First-principles data

Hf₃VRh₄ (I4/mmm), same cell size and shape as Nb₃VRh₄ by HSE06 → net moment 0.4 μB per atom
Hf₄CrN₄ (I4/m), same cell size and shape as Hf₄TiN₄ by PBEsol → net moment 0.0 μB per atom
Ag₂MnGaSe₄ (Fmm2) by PBEsol → net moment 0.5 μB per atom
YInRu₂O₇ (Imma) by v2-sregTM (remark: not the ground state) → net moment 0.4 μB per atom
Mn₃Sn (P6₃/mmc) by rVV10 → net moment 1.3 μB per atom
KMnCl3 (Pm-3m), at 2 GPa by SCAN → net moment 0.0 μB per atom
Pu₂SOH₂ (P4̄m2) by LDA+U → net moment 1.7 μB per atom
CrIn₂Se₂S₂ (Imma), in the ferromagnetic phase by vdW-DF2 → net moment 0.5 μB per atom
U2Cu4P5 (I4/mmm) by r2SCAN → net moment 0.4 μB per atom
CoNiAl₄O₈ (F4̄3m) by PBEsol (remark: not the ground state) → net moment 0.4 μB per atom
V6AlSn (Pm-3) by PBEsol → net moment 0.1 μB per atom
fcc cobalt metal, -2% [001] uniaxial strain by PBEsol+SOC → net moment 1.6 μB per atom [experiment: unstrained Co (fcc, Fm-3m): saturation moment per atom 1.7 μB (approximate value)]
LiCrSe2 (P-3m1) by PBEsol → net moment 0.8 μB per atom
ErCuGe (P63/mmc) by PBEsol → net moment 0.9 μB per atom
Ti₃Cu₄ (I4/mmm) by PBEsol → net moment 0.1 μB per atom
Hf₄CrCN₄ (I4mm) by r2SCAN → net moment 0.3 μB per atom